SrIrSi (space group P2₁3) / DFT (r2SCAN) / calculated E_gap 0.00 eV
LiScVF₆ (space group P4₂nm) / hybrid DFT (HSE06) / calculated E_gap 3.71 eV
RbKPS₄ (space group P2₁/m) / hybrid DFT (HSE06) / calculated E_gap 0.00 eV
TaRhPd₆ (space group I4/mmm) / DFT (r2SCAN) / calculated E_gap 0.00 eV
magnesium manganite (space group I4₁/a) / hybrid DFT (HSE06) / calculated E_gap 2.76 eV
La4Zr3O12 (space group P-1) / hybrid DFT (HSE06) / calculated E_gap 5.47 eV
NaGeH (space group P2₁/m) / hybrid DFT (HSE06) / calculated E_gap 0.56 eV
Zr₂Fe₃Cu (space group P6₃/mmc) / DFT (r2SCAN) / calculated E_gap 0.00 eV
Cs₃Y₂US₆ (space group C2/m) / r²SCAN+rVV10 / calculated E_gap 0.00 eV
MgMn₄Si₈O₂₂ (space group P1̄) / hybrid DFT (HSE06) / calculated E_gap 1.51 eV
Cu₂TaS₄ (space group P4̄2m) / hybrid DFT (HSE06) / calculated E_gap 0.00 eV
Y₃HfAl₈ (space group R3m) / DFT (r2SCAN) / calculated E_gap 0.00 eV